rooseveltite (bismuth arsenate) by r²SCAN+rVV10 -> STH binding energy 0.42 eV, depth of the hole polaron level 1.89 eV
cubic BaZrO3 [Pm-3m] by r²SCAN -> STH binding energy 0.35 eV, depth of the hole polaron level 1.35 eV
K2SbOF5 [P31] by r²SCAN+rVV10 -> STH binding energy 1.36 eV, depth of the hole polaron level 2.97 eV
Li31Cu(CN2)16 [No. 121] by r²SCAN -> STH binding energy 0.66 eV, depth of the hole polaron level 1.33 eV
Ba3TeO6 (barium orthotellurate) [No. 2] by r²SCAN -> STH binding energy 0.77 eV, depth of the hole polaron level 2.06 eV
beta-sulphur trioxide by r²SCAN+rVV10 -> STH binding energy 1.14 eV, depth of the hole polaron level 2.85 eV
BeAs2O6 [No. 5] by r²SCAN -> STH binding energy 0.78 eV, depth of the hole polaron level 2.10 eV, depth of the self-trapped hole level on O 2.10 eV
Cd4SeS3 [No. 31] by r²SCAN+rVV10 (remark: no self-trapped carrier was found) -> STH binding energy 0.00 eV
Zn4O(SeO4)3 [No. 219] by r²SCAN -> STH binding energy 0.82 eV, depth of the hole polaron level 2.83 eV
MgHf(BO3)2 [No. 148] by r²SCAN -> STH binding energy 0.83 eV, depth of the hole polaron level 2.42 eV
KNaSbAsF10 [No. 1] by r²SCAN+rVV10 -> STH binding energy 1.61 eV, depth of the hole polaron level 3.39 eV
Sr2HfGeO6 [No. 87] by r²SCAN -> STH binding energy 0.31 eV, depth of the hole polaron level 1.34 eV
Ba6In2O9 [No. 87] by r²SCAN -> STH binding energy 0.47 eV, depth of the hole polaron level 1.13 eV
Na2GeO3 (sodium germanate) [No. 36] by r²SCAN+rVV10 -> STH binding energy 0.77 eV, depth of the hole polaron level 1.93 eV
BiBO3 (bismuth orthoborate) [No. 9] by r²SCAN -> STH binding energy 0.47 eV, depth of the hole polaron level 1.36 eV
Rb2TlSbO3 [No. 198] by r²SCAN (remark: no self-trapped carrier was found) -> STH binding energy 0.00 eV
Ca4In7RhO16 [Pm] by r²SCAN -> STH binding energy 0.51 eV, depth of the hole polaron level 1.11 eV
Rb7Ga(BF4)Br7 [No. 160] by r²SCAN+rVV10 -> STH binding energy 1.43 eV, depth of the hole polaron level 3.02 eV
Ga4Al2O7 [Cmc21] by r²SCAN -> STH binding energy 0.53 eV, depth of the hole polaron level 1.60 eV
Cs2LiAlTe2Br2 [No. 13] by r²SCAN+rVV10 -> STH binding energy 0.07 eV, depth of the hole polaron level 0.63 eV
pyrochlore yttrium hafnate by r²SCAN -> STH binding energy 0.60 eV, depth of the hole polaron level 1.96 eV